{"formula": "a-Si₃N₄ surface bearing 4.3 NH₂ groups and 4.3 NH groups per nm²", "case": "reaction [C4H10O3Si]H* + Hf(NMe2)4 → [C4H10O3Si]Hf(NMe2)3* + HNMe2 (Hf(NMe2)4 = tetrakis(dimethylamido)hafnium) at a full inhibitor layer of butyltrihydroxysilane (bound by Si(nBu)(OH)3 + NH2* → SiC4H11O3* + NH3; 3.4 per nm²), lateral cell area 1.16 nm², under 10 Pa of gas", "xc": "transition-state theory on ωB97M-V//r²SCAN+rVV10", "remark": "not checked against measurements; its edge-sharing tetrahedra may be unusually reactive; one patch of a glass that a learned potential made; the slab has a lower form; with estimated vibrations", "Arrhenius activation energy of the reaction from the adsorbed state (250 °C) [eV]": 0.49, "log10 of the rate constant of the reaction from the adsorbed state in s⁻¹ (250 °C)": 3.7, "log10 of the reverse rate constant in s⁻¹ (250 °C)": 1.4, "log10 of the reaction probability per collision (250 °C)": -7.6}
{"formula": "reaction HiPr-amd* → iPr-amd* + H* on Si-terminated NiSi2(111)", "case": "HiPr-amd: N,N'-diisopropylacetamidine, iPr-amd: N,N'-diisopropylacetamidinate", "xc": "r²SCAN+rVV10//rev-vdW-DF2", "remark": "the same calculation in rev-vdW-DF2 missed its lab check", "activation barrier from the adsorbed reactant [eV]": 0.82, "energy of the transition state relative to the gas-phase reactant [eV]": -0.77}
{"formula": "gaseous GeMeCl", "case": "name: chloro(methyl)germanium", "xc": "binary-encounter-Bethe (BEB) theory on Hartree-Fock orbitals with an ωB97M-V threshold", "remark": "not checked against measurements", "peak total electron-impact ionization cross section [Å²]": 9.85, "electron energy at the peak of the ionization cross section [eV]": 64}
{"formula": "gaseous CHF2CF2CHF2", "case": "name: 1,1,2,2,3,3-hexafluoropropane", "xc": "B2GP-PLYP-D3(BJ)//ωB97X-D3(BJ)", "remark": "not checked against measurements; an electronic state is unsure; the ion is at best metastable", "anion vertical detachment energy (the anion is in loosely held pieces) [eV]": 5.36}
{"formula": "gas-phase oxidative addition Ru(cymene) + HI → RuH(cymene)I", "case": "cymene: p-cymene", "xc": "ωB97X-V", "Hirshfeld charge on the Ru in the first reactant [e]": 0.19}
{"formula": "single Re adatom on the W(110) surface", "case": "non-reacted adsorption configuration", "xc": "PBEsol", "remark": "the same calculation in r2SCAN+rVV10 missed its lab check", "binding energy against the free atom (positive if bound) [eV]": 7.63}
{"formula": "gas-phase dissociation SbH2(OEt)⁻ → SbH(OEt) + H⁻", "xc": "ωB97M-V//ωB97X-D3(BJ)", "remark": "not checked against measurements", "dissociation energy at 0 K [eV]": 2.02}
{"formula": "beta-silicon carbide", "case": "erbium dopant on a silicon site (Er_Si), chemical potentials referenced to the elemental phases", "xc": "HSE06", "remark": "the guest's 4f shell is frozen; not checked against measurements", "formation energy with Fermi level in mid gap [eV]": 4.30, "most stable charge with Fermi level in mid gap [e]": -1, "formation energy with Fermi level at valence band top (charge +1) [eV]": 4.21, "formation energy with Fermi level at valence band top (charge 0) [eV]": 4.54, "formation energy with Fermi level at valence band top (charge -1) [eV]": 5.42}
{"formula": "Nb5 Se4", "sg": "I4/m", "case": "r2SCAN-relaxed structure", "xc": "LAK", "mean Fermi velocity [×10⁵ m/s]": 4.22}
{"formula": "gaseous CH2=C=CH2", "case": "name: allene", "xc": "PBE0-D3(BJ)//ωB97X-D3(BJ)", "vertical ionization energy [eV]": 10.04, "adiabatic ionization energy [eV]": 9.40}
{"formula": "amorphous form of InGaZnO₄", "case": "O atom (neighbours Ga at 1.82 Å (which has 4 O), Zn at 1.97 Å (3 O), In at 2.09 Å (5 O); 2.41 Å from the defect) at an O vacancy (charge 0; the missing O was bonded to 1 In, 1 Ga and 1 Zn; nearest metals Zn at 1.7 Å, Ga at 1.7 Å, In at 2.5 Å, Ga at 2.6 Å and In at 2.9 Å)", "xc": "r²SCAN ΔSCF", "remark": "not checked against measurements; a learned potential made the glass; includes a lasting rearrangement of the glass", "core-level O 1s binding-energy shift (relative to its element's mean in the defect-free film) [eV]": 0.06}
{"formula": "the gas-phase ion-pair formation e⁻ + WCl5(OMe2) → WCl4(OMe2)⁺ + Cl⁻ + e⁻", "xc": "r²SCAN-D4//ωB97X-D3(BJ)", "remark": "not checked against measurements", "thermochemical threshold energy at 0 K [eV]": 6.62}